[PBEsol on HSE06 geometries] c-Si, F_i-Au_Si, charge +1, spin 1/2, about Cs symmetry, nucleus: F with 1 Si at 1.62 Å, part of the defect, 3.19 Å from the atom with the most spin: net spin on the atom (in its Voronoi cell) = 0.010 electrons
[r2SCAN on HSE06 geometries] 4H-SiC in P63mc, v_Si-N_C, 4H polytype, charge 0, spin 3/2, on the hexagonal site of C and the quasi-cubic site of Si, about Cs symmetry, nucleus: C with 4 Si at 1.87 to 1.90 Å, 2.9 Å from the atom with the most spin, mean of 2 alike (remark: a state with opposed spins is lower; not HSE06's ground state): net spin on the atom (in its Voronoi cell) = 0.052 electrons